Computed values

## PtCl₂(CO)₂ + GeH₃ → PtCl(CO)₂ + GeH₃Cl (abstraction, gas phase)
ωB97X-D3(BJ) results
Pt–Cl interatomic distance for the bond that reacts in the first reactant: 2.28 Å
BO_Mayer(Pt–Cl) of the reacting bond in reactant 1: 0.81
Pt partial charge in the first reactant (Hirshfeld scheme): 0.33 e

## the gas-phase protolysis Pt(CH3O)Cl(CO)2 + CH3OH → Pt(CH3O)2(CO)2 + HCl
ωB97X-D3(BJ) results
Pt–Cl interatomic distance for the bond that reacts in the first reactant: 2.29 Å
BO_Mayer(Pt–Cl) of the reacting bond in reactant 1: 0.80
Pt partial charge in the first reactant (Hirshfeld scheme): 0.37 e
H–O interatomic distance for the bond undergoing reaction in the second reactant: 0.96 Å
Mayer bond order in reactant 2 of the H–O bond involved in the reaction: 0.98